{"compound": "tetragonal GeO6Pt2", "space_group": "P42/mnm", "method": "r2SCAN meta-GGA", "calculated band gap [eV]": 0.79}
{"compound": "ilmenite-type MnO3Sn", "system": "u: 10.0, double counting: following, bands: r2scan, kelvin: 600, wavelength: 633", "method": "r²SCAN+DMFT at 600 K with U = 10 eV and no U on the anions, paramagnetic, at long wavelengths", "long-wave refractive index by DMFT": 2.05}
{"compound": "Ti5O2", "space_group": "C2/c", "method": "r²SCAN+rVV10", "mean ε2 of the transitions between bands from 800 to 2500 nm": 35.5, "mean absorption of a small sphere in water from 700 to 1350 nm [μm² per μm³]": 4.7, "mean absorption of a small sphere in water from 400 to 700 nm [μm² per μm³]": 12.5}
{"compound": "orthorhombic LuMnSi", "space_group": "Pnma", "system": "double counting: fixed, kelvin: 600, wavelength: 633", "method": "r²SCAN+DMFT at 600 K with a fixed double counting", "paramagnet's gap in DMFT's optics [eV]": 0.0, "reflectance at 633 nm by DMFT [%]": 47, "absorption coefficient at 633 nm by DMFT [per μm]": 51.0, "weight of the conductivity under 0.5 eV by DMFT, as a share of the bands' [%]": 92, "solar absorptance of a metal's flat surface by DMFT [%]": 49, "daylight transmittance of a metal's 10 nm film by DMFT [%]": 30}
{"compound": "orthorhombic perovskite O3RhTb", "method": "HSE06 hybrid DFT", "remark": "4f levels left out", "calculated band gap [eV]": 2.58}
{"compound": "rhombohedral ordered SrZr0.2Ti0.8O3", "space_group": "R-3m", "method": "r²SCAN+rVV10", "magnetic moment [μB/atom]": 0.00}
{"compound": "tetragonal BeGe2MgP4", "space_group": "I-4", "method": "HSE06 hybrid DFT", "magnetic moment [μB/atom]": 0.00}
{"compound": "tetragonal HfTe4", "space_group": "P4/mcc", "method": "r²SCAN+rVV10", "magnetic moment [μB/atom]": 0.00}
{"compound": "Hg2Cd2ZnSe5", "space_group": "C2", "method": "HSEsol", "formation energy [eV/atom]": -0.59}
{"compound": "orthorhombic CaNb3O6", "space_group": "Immm", "method": "HSE06 hybrid DFT", "calculated least direct gap [eV]": 0.50, "calculated band gap with spin-orbit coupling [eV]": 0.47}
{"compound": "orthorhombic Ag3Sn", "method": "r2SCAN meta-GGA", "magnetic moment [μB/atom]": 0.00}
{"compound": "tetragonal ordered Hg0.75Zn0.25S", "space_group": "I-42m", "method": "r²SCAN+rVV10", "density [g/cm³]": 6.93, "energy above competing phases [meV/atom]": 37, "cohesive energy [eV/atom]": 2.41}
{"compound": "Fe13Sn2", "space_group": "P-1", "system": "(1-21) surface", "method": "r2SCAN meta-GGA", "surface energy [J/m2]": 1.89}
{"compound": "monoclinic Ca3MnO4", "space_group": "C2/m", "method": "r2SCAN meta-GGA", "formation energy [eV/atom]": -2.86}
{"compound": "β-N4Si3", "method": "G0W0@r²SCAN", "calculated least direct gap by G0W0 with spin-orbit coupling [eV]": 7.00, "calculated excess of the least direct gap over the band gap by G0W0 with spin-orbit coupling [eV]": 0.24}
{"compound": "Y4Ga2O9", "space_group": "P21/c", "method": "r2SCAN meta-GGA", "formation energy [eV/atom]": -3.28}